At the r2SCAN-D4//ωB97X-D3(BJ) level, the gas-phase dissociative ionization e⁻ + TiCl3(acac) → TiCl2(acac)⁺ + Cl + 2 e⁻ (acac: acetylacetonato) (remark: not checked against measurements) shows a thermodynamic threshold (T = 0 K) of 9.95 eV.
At the DFT (PBEsol) level, the band of the symmetric Si-C stretch of CH3 bonded to Si (mixed with the bend of NH bonded to two Si; one mode per cell) at the reacting site after the step N-H* + SiMe3(NMe2) → N-SiMe3* + HNMe2 on (101) surface of α-cristobalite SiO₂ with 4.9 NH₂ groups per nm² (1.6 nm² per periodic cell) (remark: one of several forms of this termination; the product may have lower forms) shows an average length of the bonds undergoing the stretching vibration of 1.874 Å.
At the optB88-vdW//r2SCAN+rVV10 level, the reaction [C2F3O2]* + Hf(NMe2)4 → NMe2* + [C2F3O2]Hf(NMe2)3* (Hf(NMe2)4 = tetrakis(dimethylamido)hafnium) at a full inhibitor layer of CF3COOH (bound by CF3COOH → C2O2F3* + ½ H2; 6.1 per nm²) on clean (111) surface of copper (in-plane cell area 1.48 nm²) (remark: not checked against measurements; a lower path may exist; from a constrained structure, not a true saddle) shows an energy of the transition state with respect to the separated reactants of 3.79 eV.
According to DFT (PBEsol), PRuTa (No. 62) (r2SCAN-optimized geometry with lattice parameters b < a < c) has a specific Sharvin conductance, (001) plane of 0.141 ×10¹⁵ S/m², a specific Sharvin conductance, (100) plane of 0.203 ×10¹⁵ S/m², a specific Sharvin conductance, (010) plane of 0.220 ×10¹⁵ S/m², a specific Sharvin conductance, (110) plane of 0.221 ×10¹⁵ S/m², a specific Sharvin conductance, (101) plane of 0.184 ×10¹⁵ S/m² and a specific Sharvin conductance, (011) plane of 0.210 ×10¹⁵ S/m².
According to transition-state theory on optB88-vdW//r2SCAN+rVV10, tetrakis(dimethylamido)hafnium adsorbed on a full inhibitor layer of 1-hexyne (bound by BuCCH → C6H9* + ½ H2; 6.3 per nm²) on bare Ru(0001) (1.57 nm² cell, gas at 10 Pa) (remark: not checked against measurements; with estimated vibrations) has a common logarithm of the fraction of sites occupied by the intact molecule at equilibrium at 250 °C, disregarding reactions of -8.3.
According to r2SCAN+rVV10 on rescaled rev-vdW-DF2 geometries, a single substitutional Ru impurity in the surface plane of Mo(111) (remark: the same calculation in rev-vdW-DF2 missed its lab check on pure metals) has a formation energy of substitutional Ru on the Mo site (referenced to the elemental solids) of -0.21 eV and an impurity segregation energy, E(this site) − E(same site type 5.2 Å deep) of -0.79 eV.
At the transition-state theory on r2SCAN+rVV10 level, the reaction PH3(g) + H* → PH2* + H2(g) (exchange with a surface group; the molecule's H atom bonds to the surface group's H atom, and the rest of the molecule stays on the surface) at a surface P atom on H-covered GaP(001), 2×2 reconstructed (a single H on every dimer, surface cell of 1.18 nm²) (remark: not checked against measurements) shows a log₁₀ of the rate of crossing the barrier from the gas, per free site, in s⁻¹, at p = 1 Torr and T = 400 °C of -10.0, a log₁₀ of the rate of crossing the barrier from the gas, per free site, in s⁻¹, at p = 1 Torr and T = 550 °C of -7.7, a log₁₀ of the rate of crossing the barrier from the gas, per free site, in s⁻¹, at p = 1 Torr and T = 700 °C of -6.1, a base-10 logarithm of the rate constant (s⁻¹) at 400 °C, with the adsorbed state as the initial state of -2.7, a base-10 logarithm of the rate constant (s⁻¹) at 550 °C, with the adsorbed state as the initial state of -0.1 and a base-10 logarithm of the rate constant (s⁻¹) at 700 °C, with the adsorbed state as the initial state of 1.6.
At the LDA on r2SCAN+rVV10 geometries level, a vacuum-separated HfO₂ (001) slab containing 6 cation planes and constructed from the tetragonal structure (space group P42/nmc) (NH₃ adsorbed on both surfaces at 2 per 25 Å² each, indexed to lattice parameters 3.6, 3.6 and 5.2 Å) (remark: not checked against measurements) shows a ΔE_bulk of the parent phase relative to the m-phase (P21/c) of 114.6 meV per cation.
According to transition-state theory on ωB97M-V//r2SCAN+rVV10, the reaction O-H* + MoO2Cl2 → O-MoO2Cl* + HCl at a full inhibitor layer of butyltrihydroxysilane (bound by Si(nBu)(OH)3 + OH* → SiC4H11O3* + H2O; 3.6 per nm²) on amorphous Al₂O₃ surface with an OH density of 7.2 nm⁻² (supercell area 1.11 nm², p_gas = 10 Pa) (remark: not checked against measurements; from a constrained structure, not a true saddle; one patch of a glass that a learned potential made; the separated products may be too high; the slab has a lower form; with estimated vibrations) has a log10 of the site-normalised net rate (s⁻¹) at 250 °C, parallel reactions not considered of -3.0, a log10 of the site-normalised net rate (s⁻¹) at 400 °C, parallel reactions not considered of -2.4 and a log10 of the site-normalised net rate (s⁻¹) at 550 °C, parallel reactions not considered of -1.9.
According to rev-vdW-DF2//r2SCAN+rVV10, the reaction 1/2 H2(g) → H(surface) on clean p(2×2)-reconstructed Si(100) surface with asymmetric (buckled) dimers after uptake of 5.1 H atoms/nm² (1.18 nm² slab cell) (remark: r2SCAN+rVV10 missed its lab check on metals) has a cumulative average reaction energy up to this coverage, starting from zero of -0.93 eV and an average reaction energy from 3.4 per nm² to this coverage of -0.95 eV.
According to transition-state theory on RPBE//r2SCAN+rVV10, the reaction SiH4(g) + Cl* → SiH3* + HCl(g) (exchange with a surface group; the two bonds swap partners) at a surface Ge atom on Cl-covered Ge(001)-2×1 (2.56 nm² cell) (remark: not checked against measurements) has a log₁₀ of the rate of crossing the barrier from the gas, per free site, in s⁻¹, at p = 1 Torr and T = 300 °C of -16.1, a log₁₀ of the rate of crossing the barrier from the gas, per free site, in s⁻¹, at p = 1 Torr and T = 400 °C of -13.2 and a log₁₀ of the rate of crossing the barrier from the gas, per free site, in s⁻¹, at p = 1 Torr and T = 500 °C of -11.1.
According to RPBE + a wind-force scattering model, the jump of one matrix nickel atom into an adjacent vacant nickel site in NiSi (No. 62) (migration path of 2.64 Å, initial-to-final site vector (-0.5, 0, 0.12) in crystal coordinates) (remark: the same calculation in r2SCAN missed its lab check; its sign is often wrong in transition metals) has an electromigration wind-force coefficient K, Z*_wind × ρ, with j parallel to the jump vector (negative = force in the direction of electron flow) of -214 μΩ-cm.